We ran DFT (PBEsol) on bismuth incorporated on the germanium sublattice in Ni₅GeSi (space group P4/mmm) (sublattice concentration 1/4) and found that its mean density of states in a window of roughly ±0.4 eV centred on EF is 0.406 states/eV per atom. When neutral palladium on the copper site (next to 2 Cu and 10 Pd) in Pd₁₃Cu₃ (space group Amm2) (simulation box of 32 atoms) is calculated with HSE06 hybrid DFT, the mean density of states in a window of roughly ±0.4 eV centred on EF is 1.009 states/eV per atom. We ran DFT (PBEsol) on MgY4AuZn2 (space group R-3m) and found that its mean density of states in a window of roughly ±0.4 eV centred on EF is 0.835 states/eV per atom. We ran HSE06 hybrid DFT on a neutral Ta-on-Co antisite in TaRuCoZn (space group F-43m) (32-atom cell) and found that its mean density of states in a window of roughly ±0.4 eV centred on EF is 0.263 states/eV per atom. When Y₂Sc₂O (space group P4/mmm) is calculated with r2SCAN+rVV10, the mean density of states in a window of roughly ±0.4 eV centred on EF is 1.043 states/eV per atom. When BaPdGe₂ (space group R3̄m) is calculated with r2SCAN+SOC, the mean density of states in a window of roughly ±0.4 eV centred on EF is 0.318 states/eV per atom. When a neutral Al interstitial in Hf2CoCu3Al2 (space group P3m1) (32-atom cell) is calculated with HSEsol, the mean density of states in a window of roughly ±0.4 eV centred on EF is 0.291 states/eV per atom. When a neutral vacancy on the titanium sublattice in ScTiSnN (space group P6₃mc) (simulation box of 32 atoms) is calculated with r2SCAN meta-GGA, the mean density of states in a window of roughly ±0.4 eV centred on EF is 0.409 states/eV per atom. When neutral copper on the cobalt site in TaCo₂Cu (space group P4/mmm) (simulation box of 32 atoms) is calculated with r2SCAN+rVV10, the mean density of states in a window of roughly ±0.4 eV centred on EF is 0.489 states/eV per atom. We ran DFT-LDA on K substituting for La (9-fold site) in La8As5P (space group I-4) (1 in 16) and found that its mean density of states in a window of roughly ±0.4 eV centred on EF is 0.810 states/eV per atom. We ran HSE06 hybrid DFT on Au₃InSnBi (space group R3) and found that its mean density of states in a window of roughly ±0.4 eV centred on EF is 0.362 states/eV per atom. We ran HSE06 hybrid DFT on Ni substituting for Pt (4-fold site) in Ca2Pt3AlSi4 (space group C222) (1 in 9) and found that its mean density of states in a window of roughly ±0.4 eV centred on EF is 0.294 states/eV per atom. When Bi substituting for V (site 1 of 3) in HfV3O8 (space group Pmmm) (1 in 9) is calculated with optPBE-vdW, the mean density of states in a window of roughly ±0.4 eV centred on EF is 0.443 states/eV per atom, the spin polarization around the Fermi energy is 94.12 %, the total magnetic moment per cell is 7 μ_B and the largest local magnetic moment (spin contribution) is 1.180 μ_B. We ran r2SCAN+SOC on Au3Ag3In2 (space group P3m1) and found that its mean density of states in a window of roughly ±0.4 eV centred on EF is 0.317 states/eV per atom. We ran r2SCAN meta-GGA on rhenium incorporated on the manganese sublattice (site 3 of 3) in Mn₇Fe₉ (space group Pm3̄m) (sublattice concentration 1/14) (remark: doubtful) and found that its mean density of states in a window of roughly ±0.4 eV centred on EF is 0.983 states/eV per atom, its spin polarization around the Fermi energy is 4.01 %, its total magnetic moment per cell is 70.03 μ_B and its largest local magnetic moment (spin contribution) is 3.100 μ_B. When Ti2TaRuAl4 (space group Pmm2) is calculated with r2SCAN meta-GGA, the mean density of states in a window of roughly ±0.4 eV centred on EF is 0.628 states/eV per atom.